TaNbN2 (P-6m2), neutral N vacancy, 36-atom cell, from the pure elements by DFT (PBEsol) → ΔEf 5.0 eV
ordered Hf0.8Zr0.2C (R-3m), neutral Zr-on-Hf antisite (site 2 of 2), 30-atom cell, from the pure elements by DFT (PBEsol) (remark: doubtful: it includes the strain energy of another functional's geometry) → ΔEf 0.1 eV
LaFe4P12 (Im-3), neutral P-on-Fe antisite, 34-atom cell, from the pure elements by DFT (PBE) → ΔEf 2.6 eV
SnPtSe4 (P-3m1), neutral Sn-on-Se antisite (next to 3 Pt), 24-atom cell, from the pure elements by PBE+D3(BJ) (remark: doubtful: it relaxed to a cell whose proportions differ from the given one's by over 8%) → ΔEf 0.2 eV
Pt3NaB (P6/mmm), neutral interstitial B, 30-atom cell, from the pure elements by DFT-LDA (remark: doubtful: it includes the strain energy of another functional's geometry) → ΔEf -0.5 eV
ordered GaP0.5As0.25Sb0.25 (I-4), neutral Sb vacancy defect, 32-atom cell, from the pure elements by MACE-MPA-0 (machine-learned potential) → ΔEf 2.5 eV
SiO2 (Ima2), neutral O vacancy defect (site 3 of 3), 36-atom cell, O-rich by MACE-MPA-0 (machine-learned potential) → ΔEf 5.8 eV
Fe2O3 (R-3c), neutral O vacancy defect, 40-atom cell, O-rich by DFT (PBEsol) → ΔEf 3.4 eV
wurtzite AlAs (P6_3mc), neutral As vacancy defect, 36-atom cell, Al-rich by PBE+D3(BJ) (remark: doubtful: it includes the strain energy of another functional's geometry) → ΔEf 3.1 eV
ordered Sn0.125Si0.875C (Pm), neutral interstitial C, 32-atom cell, from the pure elements by DFT (PBE) → ΔEf 5.1 eV
rosiaite-type PbSb2O6, neutral O vacancy defect, 27-atom cell, from the pure elements by DFT (PBE) → ΔEf 3.2 eV
ordered InSe0.5S0.5 (P-6m2), neutral interstitial S, 32-atom cell, from the pure elements by PBE+D3(BJ) → ΔEf -0.2 eV
MoNa2O4 (Fd-3m), neutral O vacancy defect, 28-atom cell, from the pure elements by r2SCAN meta-GGA → ΔEf 5.3 eV
AgCuBr2 (P-4m2), neutral Ag vacancy defect, 32-atom cell, from the pure elements by PET-OMat-S (machine-learned potential) → ΔEf -0.4 eV
ordered Mg0.4Zn0.6O (R3m), neutral Zn-on-Mg antisite (site 2 of 2), 30-atom cell, from the pure elements by DFT (PBE) → ΔEf 2.4 eV
wurtzite InAs, neutral O interstitial defect, 36-atom cell, As-rich by DFT (PBEsol) → ΔEf -0.8 eV
ordered In0.5GaAl0.5O3 (R3), neutral In vacancy defect, 40-atom cell, from the pure elements by r2SCAN meta-GGA → ΔEf 8.4 eV
Al2O3 (R-3), neutral Al vacancy defect (site 3 of 3), 40-atom cell, Al-rich by DFT (PBE) → ΔEf 10.8 eV
WTi9Ge6 (Amm2), neutral Ge vacancy defect (site 4 of 4), 32-atom cell, from the pure elements by DFT (PBE) → ΔEf 3.5 eV
ordered Hf0.25Zr0.25Ti0.5O2 (I-4), neutral O vacancy defect (site 1 of 2), 24-atom cell, from the pure elements by DFT (PBEsol) → ΔEf 5.6 eV
ordered Mo0.5W0.5Si2 (Cmmm), neutral Mo vacancy defect, 36-atom cell, from the pure elements by PET-OMat-S (machine-learned potential) → ΔEf 3.9 eV
Ti2TaNbSi8 (Cm), neutral Nb-on-Ti antisite, 24-atom cell, from the pure elements by vdW-DF2 (remark: doubtful: it includes the strain energy of another functional's geometry) → ΔEf 0.9 eV
WNbTe4 (P-6m2), neutral Te vacancy defect (next to 3 W), 24-atom cell, from the pure elements by MACE-MPA-0 (machine-learned potential) (remark: doubtful: it includes the strain energy of another functional's geometry) → ΔEf 2.4 eV
ZrNCl, neutral N vacancy defect in a sheet, 24-atom cell, from the pure elements by PET-OMat-S (machine-learned potential) → ΔEf 3.1 eV